{"formula": "monoclinic HfO2", "sg": "P21/c", "case": "Ba on Hf's site next to a vacancy of O, charge -3, spin 1/2, on the O site with 3 Hf at a mean 2.08 Å, about C1 symmetry, nucleus: Hf with 6 O at 2.02 to 2.32 Å, 3.25 Å from the atom with the most spin", "xc": "DD-PBE0 on HSE06 geometries", "remark": "hardly checked against measurements for such a metal; the orbital term is left out, and may be large; the isotropic part lacks core polarization", "isotropic ¹⁷⁷Hf hyperfine coupling a [MHz]": 13.9, "axial ¹⁷⁷Hf hyperfine coupling b (A∥ = a + 2b) [MHz]": 4.32}